Q: What does r²SCAN+rVV10 give for Sr2PtP2 [Immm]?
A: The crystal density is 6.31 g/cc, the crystal binding energy relative to isolated atoms is 4.63 eV/atom and the electronic density of states at the Fermi level N(EF) is 0.049 per eV per atom.

Task: estimate the r²SCAN result for Mg2MnAu3Sb3 [I-4m2].
Answer: crystal density 8.72 g/cc, energy relative to competing phases 12 meV per atom, crystal binding energy relative to isolated atoms 3.12 eV/atom and electronic density of states at the Fermi level N(EF) 0.10 per eV per atom

Q: What does r²SCAN+rVV10 give for Sn5P12S5 [Pm]?
A: The crystal density is 3.73 g/cc, the energy relative to competing phases is 25 meV per atom and the crystal binding energy relative to isolated atoms is 3.63 eV/atom.

In the lab, WO3 (P21/c) shows a density of 7.16 g/cm³ (crystalline, approximate) and a cohesive energy of 2439.8 kJ/mol (standard enthalpy of atomisation at 298 K).
Q: What does r²SCAN give for tungsten(VI) oxide (WO3) [Fd-3m]?
A: The crystal density is 5.73 g/cc, the energy relative to competing phases is 50 meV per atom and the crystal binding energy relative to isolated atoms is 6.39 eV/atom.

Q: What does r²SCAN give for Ba3LaO4 [C2/m]?
A: The crystal density is 6.40 g/cc, the energy relative to competing phases is 25 meV per atom, the crystal binding energy relative to isolated atoms is 5.54 eV/atom and the electronic density of states at the Fermi level N(EF) is 0.23 per eV per atom.

Q: What does r²SCAN give for Ta2AuC [P6_3/mmc]?
A: The crystal density is 16.10 g/cc, the energy relative to competing phases is 33 meV per atom, the crystal binding energy relative to isolated atoms is 7.23 eV/atom and the electronic density of states at the Fermi level N(EF) is 0.48 per eV per atom.

Task: estimate the r²SCAN result for Pt2TiO6 [C2/m].
Answer: crystal density 8.81 g/cc, energy relative to competing phases 36 meV per atom and crystal binding energy relative to isolated atoms 5.17 eV/atom

Task: estimate the r²SCAN+U result for Ca2ZnFeSi4O12 [C2].
Answer: crystal density 3.75 g/cc and energy relative to competing phases 6 meV per atom

Task: estimate the r²SCAN result for CrMn4SiB2 [I4/mcm].
Answer: crystal density 6.48 g/cc, energy relative to competing phases 30 meV per atom, crystal binding energy relative to isolated atoms 4.52 eV/atom and electronic density of states at the Fermi level N(EF) 0.53 per eV per atom

Task: estimate the GGA-PBEsol result for LiCu2As [F-43m].
Answer: crystal density 6.84 g/cc, energy relative to competing phases 151 meV per atom and electronic density of states at the Fermi level N(EF) 0.27 per eV per atom

Q: What does r²SCAN give for K6MgBr6Cl2 [Fm-3m]?
A: The crystal density is 2.53 g/cc, the energy relative to competing phases is 34 meV per atom and the crystal binding energy relative to isolated atoms is 3.15 eV/atom.

In experiments on CsH (Fm-3m), the density is 3.4 g/cm³ (B1) and the cohesive energy is 82.7 kcal/mol (298 K).
Task: estimate the r²SCAN result for B1 cesium hydride.
Answer: crystal density 3.42 g/cc, energy relative to competing phases -69 meV per atom and crystal binding energy relative to isolated atoms 1.77 eV/atom

Task: estimate the r²SCAN result for Mg2HfIr2Ag [P4/mmm].
Answer: crystal density 11.94 g/cc, energy relative to competing phases 32 meV per atom, crystal binding energy relative to isolated atoms 5.14 eV/atom and electronic density of states at the Fermi level N(EF) 0.20 per eV per atom

Experiment gives BN (P63mc) a density of 3.48 g/cm³ (wurtzite, 300 K). Experiment gives BN (zincblende, F-43m) a cohesive energy of 6.7 eV per atom.
Task: estimate the r²SCAN+rVV10 result for w-boron nitride.
Answer: crystal density 3.50 g/cc, energy relative to competing phases 42 meV per atom and crystal binding energy relative to isolated atoms 6.92 eV/atom

In experiments on La2PdO4 (I4/mmm), the density is 7.177 g/cm³ (powder, X-ray).
Q: What does r²SCAN give for Nd2CuO4-type La2PdO4?
A: The crystal density is 7.16 g/cc, the energy relative to competing phases is 41 meV per atom, the crystal binding energy relative to isolated atoms is 6.14 eV/atom and the electronic density of states at the Fermi level N(EF) is 0.39 per eV per atom.

Q: What does r²SCAN+U give for Ni5SiO8 [F-43m]?
A: The crystal density is 5.57 g/cc, the energy relative to competing phases is 54 meV per atom and the electronic density of states at the Fermi level N(EF) is 0.26 per eV per atom.

Task: estimate the r²SCAN result for Cs5Ta2Nb3O10F10 [I4/m].
Answer: crystal density 5.19 g/cc, energy relative to competing phases 10 meV per atom and crystal binding energy relative to isolated atoms 5.70 eV/atom

Task: estimate the r²SCAN result for MgZn7O8 [F-43m].
Answer: crystal density 5.37 g/cc, energy relative to competing phases 23 meV per atom and crystal binding energy relative to isolated atoms 3.95 eV/atom

Q: What does r²SCAN+rVV10 give for AlSiSe3 [P-31m]?
A: The crystal density is 4.25 g/cc, the energy relative to competing phases is 1 meV per atom and the crystal binding energy relative to isolated atoms is 4.06 eV/atom.

Task: estimate the r²SCAN result for Li2NiSi [F-43m].
Answer: crystal density 3.67 g/cc, energy relative to competing phases 44 meV per atom, crystal binding energy relative to isolated atoms 3.46 eV/atom and electronic density of states at the Fermi level N(EF) 0.40 per eV per atom

Task: estimate the GGA-PBEsol result for Sc4AsSe3 [P-3m1].
Answer: crystal density 5.16 g/cc, energy relative to competing phases -2 meV per atom and electronic density of states at the Fermi level N(EF) 0.42 per eV per atom

Q: What does r²SCAN give for AlGe2Si2As [P3m1]?
A: The crystal density is 3.84 g/cc, the energy relative to competing phases is 42 meV per atom and the crystal binding energy relative to isolated atoms is 4.09 eV/atom.

As measured, SrSc2O4 (Pnma) has a density of 4.59 g/cm³.
Q: What does r²SCAN give for calcium ferrite-type strontium scandate?
A: The crystal density is 4.60 g/cc, the energy relative to competing phases is -42 meV per atom and the crystal binding energy relative to isolated atoms is 6.68 eV/atom.

Task: estimate the r²SCAN+U result for BiMnO(PO4) [P-1].
Answer: crystal density 5.91 g/cc

When NaN3 (hexagonal, R-3m) is measured, the density is 1.846 g/cm³ (293 K).
Task: estimate the r²SCAN+rVV10 result for α-sodium azide.
Answer: crystal density 2.00 g/cc, energy relative to competing phases -17 meV per atom and crystal binding energy relative to isolated atoms 4.05 eV/atom

Task: estimate the GGA-PBEsol result for Zr3InN [Pm-3m].
Answer: crystal density 7.49 g/cc, energy relative to competing phases 64 meV per atom and electronic density of states at the Fermi level N(EF) 0.79 per eV per atom

Task: estimate the r²SCAN+rVV10 result for MgIn3N4 [P-43m].
Answer: crystal density 5.93 g/cc, energy relative to competing phases 196 meV per atom, crystal binding energy relative to isolated atoms 3.74 eV/atom and electronic density of states at the Fermi level N(EF) 0.51 per eV per atom

Q: What does r²SCAN+rVV10 give for Ge5Te3SeS [R3m]?
A: The crystal density is 5.72 g/cc, the energy relative to competing phases is 70 meV per atom and the crystal binding energy relative to isolated atoms is 3.42 eV/atom.

Task: estimate the r²SCAN result for Tc3Ni [I4/mmm].
Answer: crystal density 11.00 g/cc, energy relative to competing phases 138 meV per atom, crystal binding energy relative to isolated atoms 5.84 eV/atom and electronic density of states at the Fermi level N(EF) 0.84 per eV per atom

Q: What does r²SCAN+rVV10 give for ScIrSb [F-43m]?
A: The crystal density is 9.58 g/cc, the energy relative to competing phases is -68 meV per atom, the crystal binding energy relative to isolated atoms is 5.82 eV/atom and the electronic density of states at the Fermi level N(EF) is 0.81 per eV per atom.

Q: What does r²SCAN+rVV10 give for Nb7In [Im-3m]?
A: The crystal density is 8.71 g/cc, the crystal binding energy relative to isolated atoms is 6.27 eV/atom and the electronic density of states at the Fermi level N(EF) is 1.053 per eV per atom.

In the lab, Cu2ZnGeSe4 (I-42m) shows a density of 5.549 g/cm³ (stannite, 300 K, X-ray).
Q: What does r²SCAN give for stannite Cu2ZnGeSe4 [I-42m]?
A: The crystal density is 5.54 g/cc, the energy relative to competing phases is 8 meV per atom and the crystal binding energy relative to isolated atoms is 3.34 eV/atom.